Computed values

compound; case; method; remark; surface segregation energy from a substitutional site in bulk Al, solute at its most stable site on either fracture surface (negative if bound) [eV]
Ti in fcc Al at the Σ = 11 symmetric tilt boundary, GB plane (113), rotation axis [1-10]; one solute atom per 0.93 nm²; DFT-r2SCAN; "not checked against measurements; may depend on the cell's size"; -0.04